We ran rev-vdW-DF2 on the reaction Mo((CH3)3CN)2(N(CH3)2)2* → Mo((CH3)3CN)(N(CH3)2)2* + (CH3)3CN* on Mo(321) precovered with 5.4 Si per nm² (1.67 nm² cell) and found that its length of the breaking Mo-N bond in the transition state is 3.69 Å, its abs(ν_imag) at the TS, rigid slab is 27 1/cm, its net charge on the adsorbate at the saddle point (Bader partitioning) is -2.02 e and its E_ZPE(TS) − E_ZPE(IS) is -0.05 eV.

We ran LAK on r2SCAN geometries on an O vacancy holding one H (charge 0; with one electron trapped on metals) in a-InGaZnO (In:Ga:Zn = 3:1:2) (remark: not checked against measurements; a learned potential made the glass; such forms are almost never the stable ones; most sites may ionize in a larger cell) and found that its σ of the entire EPR pattern (In, Ga and H hfs), avg. of 7 sites is 393.3 mT, its SD of the complete ESR hyperfine pattern from In, Ga and H (minimum of 7 sites) is 65.9 mT, its largest overall EPR linewidth (standard deviation) from In, Ga and H hyperfine interactions across 7 sites is 768.5 mT and its 1σ variation in the total rms hyperfine broadening of the ESR spectrum by In, Ga and H nuclei over 7 sites is 325.0 mT.

When the reaction O-H* + SnMe(NMe2)3 → O-SnMe(NMe2)2* + HNMe2 (first ligand exchange) on low-cristobalite SiO2(101) carrying 4.9 single (Q³) SiOH groups per 100 Å² (simulation box cross-sectional area: 1.63 nm2) is calculated with r2SCAN+rVV10 (remark: so low a frequency is only rough), the TS imaginary frequency (lower bound) is 41 1/cm.

When the reaction Cu(vtms)* → Cu* + vtms* on Al/Cu-terminated θ-CuAl2(101) (vtms: vinyltrimethylsilane, SiC5H12) is calculated with harmonic transition-state theory on rev-vdW-DF2 (remark: this method missed its lab check on barriers; the saddle has no imaginary mode on a rigid slab), the 200 °C forward rate constant, log10(k/s⁻¹) is 8.3, the 300 °C forward rate constant, log10(k/s⁻¹) is 8.9, the 400 °C forward rate constant, log10(k/s⁻¹) is 9.4 and the log10 of the reverse rate constant in s⁻¹ at 300 °C, per site at unit coverages is 8.4.

When a Ga atom (bonded to 4 O; 3.56 Å from the defect) at interstitial H (charge -1; as a hydroxyl; nearest metals Ga at 2.4 Å, Ga at 2.5 Å, Ga at 2.7 Å, Ga at 2.8 Å and In at 3.2 Å) in a-In-Ga-O (cation ratio In:Ga = 1:2) is calculated with LAK on r2SCAN geometries (remark: such values missed their lab check; a learned potential made the glass; it may ionize in a larger cell; metals trap two of the electrons, and in HSE06 such forms are almost never as stable as charge +1), the gallium-71 quadrupolar coupling C_Q is -27.8 MHz.

When an O atom (bonded to 2 In and 1 Zn; 3.30 Å from the defect) at interstitial H (charge -1; as H on metal; nearest metals In at 1.8 Å, In at 1.9 Å, In at 3.1 Å, In at 3.3 Å and Ga at 3.4 Å) in a-InGaZnO (In:Ga:Zn = 3:1:1) is calculated with r2SCAN (remark: not checked against measurements; a learned potential made the glass; usually not the lowest form at this charge; without the cell's charged background, about 0.2 eV higher per unit of positive charge; with the core hole its sign may differ), the initial-state contribution to the O 1s binding energy shift from the average over O atoms in the defect-free film is -0.32 eV and the O 1s binding energy shift without final-state effects, relative to the same atom in the absence of the defect is -0.20 eV.

We ran RPBE + transition-state theory with r2SCAN vibrations on the Mo adatom on Al/Mo-terminated A15 Mo3Al(100) (without reconstruction, thermodynamically most stable termination) (remark: the same calculation in r2SCAN missed its lab check on pure metals' adatoms; a lower path may exist; this ideal face wouldn't be stable in equilibrium) and found that its defect diffusion coefficient at 300 °C along the faster of two perpendicular surface axes (log10 of the value in cm²/s) is -20.3, its stoichiometric-crystal log₁₀ of the surface mass-transport coefficient δD in cm³/s at 100 °C, along the easier of two perpendicular surface diffusion directions is -46.3, its stoichiometric-crystal log₁₀ of the surface mass-transport coefficient δD in cm³/s at 300 °C, along the easier of two perpendicular surface diffusion directions is -33.7 and its stoichiometric-crystal log₁₀ of the surface mass-transport coefficient δD in cm³/s at 400 °C, along the easier of two perpendicular surface diffusion directions is -30.2.

When the recoil ejection of MgF4 from the surface of initially bare MgO(100), then modified (O replaced by 2 F: 11.4 per nm²) (kick along the outward normal to the group MgF4 as a whole with ligands that it shared with its neighbours, which has 1 Mg-F and 7 F-Mg bonds to the surface and whose Mg lies 0.45 Å below the highest atom, 1.41 nm² cell at 0 K, one trajectory after a recoil of 23.88 eV) is calculated with r2SCAN molecular dynamics (remark: the fragment may still share charge with the slab where its flight was stopped), the instantaneous restoring force experienced by the MgF4 moiety at time 70.64 fs is 2.21 eV/Å and the instantaneous restoring force experienced by the MgF4 moiety at time 83.99 fs is 1.33 eV/Å.

We ran detailed balance with unit sticking on rev-vdW-DF2 on Al(C2H5)F2 adsorbed on Al/Ru-terminated RuAl(110) (remark: this method missed its lab check on binding energies) and found that its common logarithm of the desorption rate coefficient k_des in s⁻¹ at 200 °C is -0.8, its common logarithm of the desorption rate coefficient k_des in s⁻¹ at 300 °C is 2.6 and its common logarithm of the desorption rate coefficient k_des in s⁻¹ at 400 °C is 4.9.

We ran r2SCAN on tin replacing carbon at the Shockley partial of 30° character in carbon (space group Fd-3m) (Burgers vector 1/6⟨112⟩, line along ⟨110⟩, glide plane (111), core structure: glide set, with its core atoms paired along the line, one defect per 10.1 Å of line) (remark: this method missed its lab check in Si) and found that its defect–dislocation binding energy at E_F = E_V + 0.07 eV, positive for attraction is 3.38 eV and its defect–dislocation binding energy at E_F = E_V + 4.16 eV, positive for attraction is 4.60 eV.

When a Zn atom (bonded to 4 O; 3.49 Å from the defect) at interstitial H (charge -1; as a hydroxyl; nearest metals Ga at 2.5 Å, In at 2.7 Å, Ga at 2.9 Å, In at 2.9 Å and Ga at 3.1 Å) in a-InGaZnO (In:Ga:Zn = 2:3:1) is calculated with r2SCAN (remark: such values missed their lab check; a learned potential made the glass; metals trap two of the electrons, and in HSE06 such forms are almost never as stable as charge +1), the ⁶⁷Zn quadrupolar coupling constant C_Q is 22.3 MHz and the EFG asymmetry parameter η is 0.53.

When a ligand-transfer intermediate in the gas-phase reaction W(CH3)3F3 + Al(CH3)3 → W(CH3)4F2 + Al(CH3)2F (spin singlet, original and newly formed bonds coexisting) is calculated with PBE0-D3(BJ)//ωB97X-D3(BJ) (remark: not checked against measurements), the H − H(separated reactants) at 298 K is -75.8 kJ/mol.

We ran LC-ωPBE-D3(BJ)/SMD//B3LYP-D4 with no outer waters on the aqueous conversion of [Ba(C2H3O2)(H2O)8]⁺ (tricapped trigonal prismatic, singlet, ligand bound by 1 carboxyl O) to [Ba(C2H3O2)(H2O)7]⁺ (tricapped trigonal prismatic, singlet, ligand bound by 2 carboxyl O) (balanced by liquid water; ligand, in any protonation state: acetate) (remark: not checked against measurements) and found that its standard-state Gibbs free energy change (25 °C) is -9.3 kJ/mol.

When the band of the Ru-C stretch of CH bonded to two C and Ru (mixed with the Ru-C stretch of C bonded to three C and Ru; one mode per cell) at the reacting site after the step N-H* + Ru(EtCp)(dmpd) → N-Ru(EtCp)* + Hdmpd (dmpd = 2,4-dimethylpentadienyl) on (0001)-oriented β-Si3N4 with 6.0 NH2 and 6.0 NH surface species per nm² (computational cell 1.5 nm² in area) is calculated with PBEsol (remark: the product may have lower forms), the d_avg of the bonds involved in the stretching mode is 2.090 Å.

We ran HSE06 on an interstitial hydrogen atom next to nitrogen on the oxygen site (H_i–N_O) in polar orthorhombic hafnium(IV) oxide (space group Pca21) (charge +1, spin 1/2, on the O site with 3 Hf at a mean 2.10 Å, about C1 symmetry, nucleus: O with 3 Hf at 2.08 to 2.18 Å, 1 H at 2.31 Å and 1 N at 2.37 Å, 2.37 Å from the atom with the most spin) (remark: this charge is never the stable one; the electron may be partly the host's own) and found that its spin-up minus spin-down p occupation in the atom's PAW sphere is 0.188 electrons.

When an O atom (in CHO; bonded to C, and to Zn of the surface) of reacted HCOOH (split into OH (on Zn) and CHO (on O and Zn)) on hydroxyl-covered wurtzite-type ZnO(0001) bearing 5.6 bridge-bonded OH groups per square nanometer (θ = 0.92 nm⁻²) is calculated with r2SCAN ΔSCF on r2SCAN+rVV10 geometries (remark: the slab has an unscreened polarization field; the slab's own field lowers the top's lines by roughly 0.2 eV against the substrate's; other products may be lower), the O 1s BE (vs. E_vac of the adsorbate-free surface, one-point calibration to experiment) is 535.53 eV, the O 1s core-level shift with respect to the substrate line is 2.25 eV and the initial-state contribution to the substrate-referenced oxygen 1s binding-energy shift is 0.93 eV.

We ran PBEsol on 2D Si2SSe (SnS prototype), top Si+S, bottom Si+Se (initialized with a polar distortion and relaxed) (remark: not checked against measurements; another form is lower than the polar one) and found that its theoretical electronic band gap is 0.52 eV.

When an interstitial fluorine atom next to beryllium on the gallium site (F_i–Be_Ga) in gallium mononitride (charge 0, atom: F with 1 N at 1.54 Å and 1 Be at 1.62 Å, part of the defect) is calculated with r2SCAN ΔSCF (remark: such values missed their lab check, which had only other elements), the ΔE_B(F 1s) relative to F_N (q = +2) is -0.68 eV, the initial-state contribution to the F 1s core-level shift relative to substitutional F on the N site in charge state +2 is -0.45 eV and the final-state component of the F 1s CLS (vs. F_N with q = +2) is -0.23 eV.

We ran RPBE//rev-vdW-DF2 on the reaction Rh(C2H4)2(Cp)* → Rh(C2H4)2* + (Cp)* on Rh(111) precovered with 7.6 CO per nm² (1.57 nm² cell) (remark: any barrier to entering the layer is left out; DFT didn't follow the whole path) and found that its transition-state energy referenced to the vapour-phase reactant is 0.99 eV.

We ran HSE06 on an oxygen vacancy next to strontium on the hafnium site (V_O–Sr_Hf) in hafnium zirconate (space group Pc) (polar orthorhombic phase, Hf and Zr in alternate (001) planes, charge +1, spin 1/2, on the O site with 2 Hf and 1 Zr at a mean 2.11 Å, about C1 symmetry, nucleus: Hf with 8 O at 2.05 to 2.83 Å, 2.83 Å from the atom with the most spin) (remark: this charge is never the stable one; the isotropic part lacks core polarization) and found that its isotropic hyperfine coupling constant of ¹⁷⁷Hf is -9.09 MHz and its ¹⁷⁷Hf dipolar HFC A_dip (A∥ = A_iso + 2A_dip) is -0.41 MHz.

When Ru substituting for Si at the Σ9 (221)[1-10] symmetric tilt grain boundary of fluorite CoSi2 (segregant areal density 0.79 nm^-2) is calculated with r2SCAN + Landauer transport (remark: this method missed its lab check on pure metals' clean boundaries; may not be converged), the change in specific resistance relative to the clean grain boundary is 1.06 fΩ m², the ASR (area-specific resistance) is 3.04 fΩ m², the average reflection probability R is 71.2 % and the Landauer conductance per unit cross-sectional area is 0.2343 ×10¹⁵ S/m².

We ran rev-vdW-DF2 on solid Cr(C13H14)(CO)3 (C13H14 has SMILES C=CCC1=C(C)Cc2ccccc21) (molecular solid, space group: P21/c, formula units per primitive cell: 4) and found that its density is 1.490 g/cm^3 and its unique-axis length is 13.140 Å.

We ran r2SCAN ΔSCF on r2SCAN+rVV10 geometries on a surface Co atom (bonded to 9 Co, and to C of the adsorbate; 0.1 Å above the adsorbate-free surface's top heavy atom; one of 5 alike) beside the adsorbed product of the step ZnEt* → Zn* + Et* (earlier: ZnEt2 dissociates at its bond to Et) on pristine cobalt (0001) substrate (θ = 1.19 nm⁻²) (remark: its lab check passed, but had no case like this; the product may have lower forms; about the mean of a spin-split line) and found that its Co 2p3/2 core-level shift with respect to the substrate line is -0.07 eV, its initial-state contribution to the substrate-referenced cobalt 2p3/2 binding-energy shift is -0.07 eV and its core-hole screening contribution to the Co 2p3/2 BE shift relative to the substrate signal is 0.00 eV.

We ran r2SCAN+rVV10 on the band of the bend of SiH bonded to three Si (the higher in wavenumber of 2 such; 2 modes per cell) at the reacting site after the step Ge2H6(g) → GeH3* + GeH3* (at two bonded surface atoms (bare Si and bare Ge)) on H-terminated Si(110) (apart from the reaction site) (computational cell 1.3 nm² in area) (remark: not checked against measurements; the product may have lower forms) and found that its integrated IR absorption intensity per cell, polarised along the surface normal is 0.1 km/mol.

We ran r2SCAN on t-ZrO2 (space group P42/nmc) with 1.56% of the anion sites occupied by S (supercell of Zr32O63S, σ_ij = 0 for all components) (remark: the same calculation in r2SCAN+rVV10 missed its lab check; the tetragonal cell has distorted in this method) and found that its energy relative to the polar o-phase (Pca2_1) is 39.3 meV per formula unit.

When the reaction CoCp2* → Co(cyclo[CCHCHCHCH])(Cp)* + H* on Co/Si-terminated CoSi(100) precovered with 5.1 CH3 per nm² (slab area 1.56 × 10⁻¹⁴ cm² per cell) is calculated with harmonic transition-state theory on RPBE//rev-vdW-DF2 (remark: may be too fast, as any rise to the separated fragments isn't counted; the reactant is unbound in this method, so this means little), the 200 °C forward rate constant, log10(k/s⁻¹) is 10.8, the 300 °C forward rate constant, log10(k/s⁻¹) is 11.2 and the 400 °C forward rate constant, log10(k/s⁻¹) is 11.5.

We ran rev-vdW-DF2 on an ordered monolayer of the alkyne C10H18 (R-C≡CH → RCC* + ½ H2, R = octyl) on pristine (111) facet of Ni (areal density 4.81 nm⁻², 1-molecule supercell) and found that its number of gauche dihedrals in the tail chains is 0 per cell, its avg. no. of bonds to substrate is 6 per molecule and its mean C_ads–Ni_surf bond length is 1.98 Å.

We ran rev-vdW-DF2 with HSE06 band edges on nickel on the gallium site (Ni_Ga) in luzonite Ga3AlAs4 (space group P-43m) (chemically ordered alloy, elemental reservoirs (Δμ_i = 0 for all species)) (remark: not checked against measurements) and found that its formation energy ΔE_f with the Fermi level at the center of the bandgap is 1.57 eV and its thermodynamically stable charge state at E_F = E_VBM + E_g/2 is -1 e.

We ran PBE0-D3(BJ)//ωB97X-D3(BJ) on the gas-phase dissociative ionization e⁻ + Hf(NMe2)3(OSiH3) → Hf(NMe2)3 + SiH3O⁺ (rearranged) + 2 e⁻ (remark: not checked against measurements) and found that its thermochemical threshold E_th(0 K) is 12.26 eV.

We ran HSE06 on r2SCAN geometries on a Zn atom (bonded to 4 O at 1.95 to 2.05 Å) in amorphous In-Ga-Zn oxide (In:Ga:Zn = 2:1:1) (defect-free, quenched sample 8) (remark: such values missed their lab check; a learned potential made the glass) and found that its ⁶⁷Zn quadrupolar coupling constant C_Q is 22.2 MHz.

When an interstitial tantalum atom (Ta_i) in alpha-aluminum(III) oxide (charge 0, spin 1/2, about C1 symmetry, nucleus: Ta with 6 O at 2.16 to 2.22 Å and 2 Al at 2.31 Å, part of the defect and with the most spin) is calculated with HSE06, the N↑ − N↓ in the atom's Voronoi cell is 0.674 electrons, the atomic s spin population ρ_s (PAW sphere) is 0.097 electrons, the spin-up minus spin-down p occupation in the atom's PAW sphere is -0.001 electrons and the d-orbital spin population in the atom's PAW sphere is 0.642 electrons.

We ran r2SCAN molecular dynamics on the recoil ejection of Ti from the surface of pristine TiN(100) after an uptake of 8.4 O atoms nm⁻² (Ti kicked along the outward surface normal with 19.31 eV, bonded by 1 Ti-N and 4 Ti-O bonds, 0.25 Å beneath the topmost atom, 0.71 nm² supercell, T = 0 K, single trajectory) and found that its restoring force on Ti at 6.19 fs is 4.58 eV/Å, its restoring force on Ti at 12.76 fs is 5.99 eV/Å, its restoring force on Ti at 18.77 fs is 8.16 eV/Å, its restoring force on Ti at 27.25 fs is 6.88 eV/Å, its restoring force on Ti at 37.78 fs is 3.59 eV/Å and its restoring force on Ti at 48.25 fs is 2.36 eV/Å.